Simulation summary

We ran GGA-PBEsol on vacancy-compensated Sr-doped Pca2₁ HfO2, Sr on 3.12% of cation sites and vacancies on 1.56% of O sites (biaxially strained (0%) (001) film, one Hf31SrO63 special quasi-random supercell, monodomain state, direction 1 the long axis and direction 3 the polar axis, with P measured from fluorite) (remark: not checked against measurements) and found that its elastic constant C44 is 87 GPa, its elastic constant C55 is 84 GPa and its elastic constant C66 is 120 GPa. When an N dangling bond (backed by two Si) (charge -1; 3.8 Å into the amorphous Si4O5N2 from the interface; nearest its centre are N at 0.0 Å, Si at 1.6 Å and Si at 1.6 Å) in a stack of Si4O5N2 on Si(001) is calculated with PBEsol on HSE06 geometries (remark: atoms' shifts narrowly missed their lab check; one small model of the interface), the change in initial-state O 1s binding energy caused by the defect at one atom 3.8 Å from its centre is -0.43 eV. We ran rev-vdW-DF2//r2SCAN+rVV10 on an acetic acid molecule adsorbed on the bare (10-10) surface of GaN (non-dissociative adsorption, θ = 1.01 nm⁻²) (remark: not checked against measurements; at best metastable, as a reacted form is lower in r2SCAN+rVV10) and found that its Ead (negative values indicate attraction to the surface) is -1.36 eV. We ran optB88-vdW//rev-vdW-DF2 on CHC(CF3)O adsorbed on Ru(0001) (remark: the same calculation in rev-vdW-DF2 missed its lab check) and found that its formation energy ΔEf with respect to gaseous CH4, H2O, HF and H2 is 4.15 eV. We ran PBE0-D3(BJ)/SMD//B3LYP-D4 on NH3-induced splitting of Si(OSiH3)2F-OSiH3 (SiO2 model cluster) at its Si–O bond under aqueous conditions (microsolvated by 3 extra waters, 1 mol/L etchant, associative route) (remark: this method missed its lab check) and found that its ΔG(separated reactants → adduct IM3) at 25 °C is 71.2 kJ/mol, its Gibbs free energy change from the separated reactants to the fourth intermediate (an adduct) at 25 °C is 70.8 kJ/mol and its Gibbs energy ΔG of the post-reactive complex relative to the reactants at infinite separation (25 °C) is 36.2 kJ/mol. When the reaction H(g) + Cl* → HCl(g) (abstraction by a radical) at a surface Si atom on otherwise H-covered (11-20) surface of 4H-SiC (with an H-terminated C neighbour, 1.07 nm² supercell) is calculated with r2SCAN+rVV10 (remark: this method missed its lab check on barriers), the activation barrier relative to the adsorbed state is 0.47 eV, the transition-state energy relative to the separated reactants is 0.40 eV, the reverse barrier from the adsorbed products is 0.30 eV and the overall reaction barrier, maximum energy rise from any state to a subsequent state, including product desorption is 0.47 eV. We ran PBE0-D3(BJ) on the gas-phase reaction WH5 → WH4 + H (remark: not checked against measurements) and found that its DH_298 (bond dissociation enthalpy) is 223.8 kJ/mol and its molar reaction entropy Δ_rS_m at 298 K and 1 bar is 93 J/(mol K). We ran r2SCAN+rVV10 on a free-standing (101) film of 8 cation layers cut from polar orthorhombic (Pca21) HfO2 (polar axis c, with 1 NH3 taken up on each face per 36 Å² cell) (remark: not checked against measurements; it may have no barrier to the lower form; only metastable) and found that its ⟨q_Bader⟩ of cations in cation layer 1 (numbered from the surface that P points to) is 2.60 e, its ⟨q_Bader⟩ of cations in cation layer 2 (numbered from the surface that P points to) is 2.65 e, its ⟨q_Bader⟩ of cations in cation layer 3 (numbered from the surface that P points to) is 2.66 e, its ⟨q_Bader⟩ of cations in cation layer 4 (numbered from the surface that P points to) is 2.66 e, its ⟨q_Bader⟩ of cations in cation layer 5 (numbered from the surface that P points to) is 2.66 e and its ⟨q_Bader⟩ of cations in cation layer 6 (numbered from the surface that P points to) is 2.67 e. We ran PBEsol on r2SCAN geometries on a Cu_Ta center in N3 Ta4 (I4/mmm, no. 139) (chemically ordered alloy, lowest inequivalent site, X-rich limits defined by the pure elements or by vacancies becoming spontaneous, ignoring other phases) (remark: not checked against measurements) and found that its heat of solution of bulk copper at the Ta-rich limit is 1.80 eV and its heat of solution of bulk copper at the N-rich limit is 0.79 eV. We ran rev-vdW-DF2 on the reaction TiCpCl2* → TiCl2* + (Cp)* on N/Ti-terminated TiN(100) (remark: DFT didn't follow the whole path) and found that its length of the breaking Ti-C bond in the transition state is 3.11 Å, its rigid-slab imaginary frequency at the first-order saddle point, given as a positive number is 108 cm^-1, its transition-state net Bader charge of the adsorbate is -0.62 e and its ZPVE correction to the forward barrier height is -0.08 eV. When an adlayer of Cp on Sc/Si-terminated ScSi(010) (axes c < a < b) (1.6 nm² cell) is calculated with optB88-vdW//rev-vdW-DF2 (remark: not checked against measurements; at best metastable in rev-vdW-DF2; a forced packing, past saturation), the mean reaction energy per adsorbate for forming the adlayer from CH4(g) and H2(g), at 6.9 nm⁻² is 6.03 eV. We ran ωB97M-V//ωB97X-D3(BJ) on the gas-phase dissociative ionization e⁻ + InMe(acac) → In(acac) + CH3⁺ + 2 e⁻ (acac: acetylacetonato) (remark: not checked against measurements) and found that its thermodynamic threshold energy at 0 K is 10.49 eV. When vacancy-compensated Co-doped Pca2₁ Hf0.5Zr0.5O2, Co on 3.12% of cation sites and vacancies on 1.56% of O sites (σ = 0, one Zr16Hf15CoO63 SQS supercell, coherent polarization reversal with polar/spacer layer exchange) is calculated with r2SCAN+rVV10 (remark: not checked against measurements), the polarization switching barrier is 56.7 meV per formula unit, the relative energy of the reversed state (initial state = 0, dopants not redistributed) is 18.8 meV per formula unit and the ½ΔP on switching, c-axis component is 50.7 μC/cm². When the reaction O-[C4H12NSi]* + Hf(NMe2)4 → O-Hf(NMe2)3* + [C4H12NSi]NMe2 (Hf(NMe2)4 = tetrakis(dimethylamido)hafnium) at a full inhibitor layer of bis(dimethylamino)dimethylsilane (bound by SiMe2(NMe2)2 + H* → SiC4H12N* + C2H7N; 2.0 per nm²), less one molecule per cell, on β-Si3N4(0001) surface with OH and NH densities of 6.0 and 6.0 nm⁻², respectively (lateral cell area 1.50 nm², under 10 Pa of gas) is calculated with transition-state theory on optB88-vdW//r2SCAN+rVV10 (remark: not checked against measurements; a structure isn't fully relaxed; an upper limit; from a constrained structure, not a true saddle; the slab has a lower form; the true top may be higher; with estimated vibrations), the decadic logarithm of the rate coefficient in s⁻¹ for reaction out of the adsorbed state at 250 °C is -8.6. We ran TASK on an O vacancy near the interface of Al2O3 on Ge(001) (3.4 Å into the amorphous Al2O3 from interface 2, the lower (001) face of Ge against Al2O3, at a site bonded to 3 Al) (remark: one site in one model; one charge is only metastable; a nearby site is lower; a lower state of another sort isn't counted; includes a wider rearrangement of the stack; not converged with the cell's size; a lower structure may be missing; the same calculation in HSE06 missed its lab check) and found that its Fermi energy relative to the Ge VBM at which charge states +2 and +1 are equally stable is 1.13 eV and its Fermi energy relative to the Ge VBM at which charge states +2 and 0 are equally stable is 1.05 eV. When atomic P adlayer on Al-terminated RuAl(100) (slab cell with a surface area of 1.07 nm²) is calculated with rev-vdW-DF2, the Φ(θ = 9.3 nm⁻²) is 5.07 eV, the Bader net charge per adsorbed species (mean) at 9.3/nm² is -0.94 e, the Φ(θ = 11.2 nm⁻²) is 4.91 eV, the Bader net charge per adsorbed species (mean) at 11.2/nm² is -0.82 e, the Φ(θ = 13.0 nm⁻²) is 4.90 eV and the Bader net charge per adsorbed species (mean) at 13.0/nm² is -0.58 e. We ran RPBE on iridium (Ir) (Fm-3m, no. 225) (under [110] uniaxial compressive stress) and found that its compressive Cauchy stress at a compressive strain of 0.8% is 4.54 GPa, its compressive Cauchy stress at a compressive strain of 2% is 12.2 GPa, its compressive Cauchy stress at a compressive strain of 4% is 27.0 GPa, its compressive Cauchy stress at a compressive strain of 6% is 44.7 GPa, its compressive Cauchy stress at a compressive strain of 8% is 65.3 GPa and its compressive Cauchy stress at a compressive strain of 10% is 88.7 GPa. We ran LAK on r2SCAN geometries on an In atom (bonded to 6 O at 2.09 to 2.51 Å) in amorphous InGaZnO4 (defect-free, quenched sample 8) (remark: such values missed their lab check, which had only other elements; a learned potential made the glass) and found that its quadrupole coupling constant C_Q of ¹¹⁵In is -269 MHz. When the (0001) intrinsic stacking fault with ...ABABCBCB... stacking in aluminium nitride (AlN) (P63mc, no. 186) (εxx = εyy = −2% with x and y in the plane, one per 48 Å in a periodic cell) is calculated with TASK on r2SCAN geometries (remark: not checked against measurements), the theoretical band gap reduction is 0.433 eV, the ΔEv relative to the perfect crystal is 0.071 eV and the conduction-band-edge shift with respect to the defect-free crystal, ΔE_CBM is -0.362 eV. We ran transition-state theory on r2SCAN+rVV10 on the reaction [C5H7O2]* + Hf(NMe2)4 → NMe2* + [C5H7O2]Hf(NMe2)3* (Hf(NMe2)4 = tetrakis(dimethylamido)hafnium) at a full inhibitor layer of acetylacetone (enol) (bound by Hacac → C5H7O2* + ½ H2; 2.7 per nm²) on pristine Cu(111) (lateral cell area 1.48 nm², under 10 Pa of gas) (remark: not checked against measurements; an unconfirmed saddle; includes a rearrangement of the surface; with estimated vibrations) and found that its Arrhenius activation energy for reaction from the adsorbed state (250 °C) is 0.70 eV, its log₁₀ of the Arrhenius prefactor for the surface reaction starting from the adsorbed state, in s⁻¹, at 250 °C is 13.1, its decadic logarithm of the rate coefficient in s⁻¹ for reaction out of the adsorbed state at 250 °C is 6.3 and its lg(rf / s⁻¹) per site, reverse reaction excluded, T = 250 °C is -1.7. We ran ωB97X-D3(BJ) on gaseous SiMeEt (name: ethyl(methyl)silicon) and found that its q_Hirshfeld(Si) is 0.22 e, its Hirshfeld charge of the methyl ligand is -0.11 e and its Hirshfeld fragment charge of C2H5 is -0.11 e. When an ordered monolayer of the carboxylic acid C5H10O2 (R-COOH → RCOO* + H*, R = butyl, H* on a surface anion) on bare α-Al2O3(0001) (3.41 molecules per nm², 2 per cell) is calculated with optB88-vdW on rev-vdW-DF2 geometries (remark: this kind of calculation missed its lab check; such changes were mostly too negative; a surface atom has sunk, which raises the work function, and another form may be as low), the work function shift relative to the uncoated surface, from the vacuum potential step in the absence of band bending is 0.53 eV. We ran ωB97M-V//ωB97X-D3(BJ) on the gas-phase ion-pair formation e⁻ + SiFBrI → SiBrI⁺ + F⁻ + e⁻ (remark: not checked against measurements) and found that its thermodynamic threshold energy at 0 K is 10.22 eV. When an extra Mo atom in hydrogenated amorphous silicon carbide (SiC:H) with 42% H (in charge state +1, EF = (E_VBM + E_CBM)/2, averaged over the most favourable site per cell) is calculated with r2SCAN+rVV10 on r2SCAN geometries (remark: not checked against measurements; the glass is a bond-switching model), the heat of solution relative to bulk Mo is 3.29 eV and the solution energy relative to an isolated Mo atom is -2.70 eV. We ran transition-state theory on optB88-vdW//r2SCAN+rVV10 on the reaction MoOF4 → MoOF3* + F* on pristine C54-TiSi2(001) (lateral cell area 1.57 nm², under 10 Pa of gas) (remark: r2SCAN+rVV10 missed its lab check on sticking probabilities; a lower, reacted state exists; an upper limit; its electronic state is in doubt; no saddle was found; other bonds change too; the slab has a lower form) and found that its log10 of net reaction events per site per second at 150 °C, disregarding competing reactions is 4.3, its log10 of net reaction events per site per second at 250 °C, disregarding competing reactions is 4.2, its log10 of net reaction events per site per second at 350 °C, disregarding competing reactions is 4.2 and its log10 of net reaction events per site per second at 450 °C, disregarding competing reactions is 4.2. When an isolated neutral Cu–Mo atom pair (lowest-lying state found, central collision (b = 0), energy in the centre-of-mass frame) is calculated with scalar-relativistic MP2 (remark: not checked against measurements), the distance of closest approach at 1 eV is 1.882 Å, the distance of closest approach at 300 eV is 0.813 Å, the distance of closest approach at 1000 eV is 0.606 Å and the distance of closest approach at 3000 eV is 0.4285 Å. When In-doped Σ11 (332)[1-10] symmetric tilt grain boundary in bcc Mo (one segregated atom for every 0.93 nm² of boundary) is calculated with GGA-PBEsol (remark: only its sign in r2SCAN was checked against measurements), the Rice-Wang change in work of separation per solute atom, solute left in its as-cleaved position (negative if embrittling) is -1.14 eV. We ran r²SCAN on an O atom (bonded to 3 In and 1 Ga; 3.05 Å from the defect) at interstitial H (charge -1; as H on metal; nearest metals Ga at 1.6 Å, In at 2.5 Å, Ga at 3.0 Å, Ga at 3.2 Å and Ga at 3.5 Å) in a-In-Ga-O (cation ratio In:Ga = 1:5) (remark: not checked against measurements; a learned potential made the glass; usually not the lowest form at this charge; without the cell's charged background, about 0.2 eV higher per unit of positive charge; with the core hole its sign may differ) and found that its initial-state O 1s core-level binding energy shift relative to the O average in the defect-free film is -0.15 eV and its initial-state ΔBE(O 1s) vs. the same atom without the defect is -0.05 eV. We ran r²SCAN on vacancy-compensated Ni-doped Pca2₁ HfO2, Ni on 3.12% of cation sites and vacancies on 1.56% of O sites (fully relaxed, one Hf31NiO63 SQS, uniform switching through the tetragonal P4_2/nmc structure) (remark: not checked against measurements; the tetragonal structure is distorted) and found that its polarization switching barrier is 72.5 meV per formula unit, its relative energy of the reversed state (initial state = 0, dopants not redistributed) is 20.7 meV per formula unit and its ½ΔP on switching, c-axis component is 48.3 μC/cm². We ran ωB97M-V//ωB97X-D3(BJ) on gas-phase elimination of the OH⁻ anion from TaO2(OH)⁻ to leave TaO2 (remark: not checked against measurements) and found that its D(0 K) is 5.66 eV. We ran transition-state theory with Eckart tunneling on PBE0-D3(BJ)//ωB97X-D3(BJ) on gas-phase ligand exchange between Nb(CH3)3Cl2 and Si2H6 to form NbH(CH3)3Cl and SiH3SiH2Cl (remark: not checked against measurements) and found that its log10(k∞/cm³ molecule⁻¹ s⁻¹) at 100 °C is -27.5, its log10(k∞/cm³ molecule⁻¹ s⁻¹) at 200 °C is -24.7, its log10(k∞/cm³ molecule⁻¹ s⁻¹) at 300 °C is -22.9 and its log10(k∞/cm³ molecule⁻¹ s⁻¹) at 400 °C is -21.6. We ran ωB97X-D3(BJ) on gaseous AlCl(NHMe)⁺ (singlet, cation of: chloro(methylamido)aluminium) and found that its zero point energy (ZPE) is 1.540 eV, its ω_min (harmonic) is 89 cm^-1 and its highest harmonic vibrational frequency is 3595 cm^-1.